Simulation summary

Formula, Space group, Functional, Result
Nd5Co21B4, #191, r2SCAN, total mag. moment w/o 4f contribution 25.50 μB per formula unit; magnetic polarization J with 4f moments omitted 0.76 T; percent spin polarization at the Fermi level excluding 4f moments -59
TbMnB4, #55, r2SCAN, total mag. moment w/o 4f contribution 0.00 μB per formula unit
SmCrTeO6, #163, r²SCAN+U, total mag. moment w/o 4f contribution 0.00 μB per formula unit
Sm3Ti3O8Se2, #11, r²SCAN+U, total mag. moment w/o 4f contribution 0.00 μB per formula unit